With r2SCANh, we obtain for rock-salt SrS a total (electronic + ionic) dielectric constant of 10.2. Measurements on it find a static permittivity of 9.4.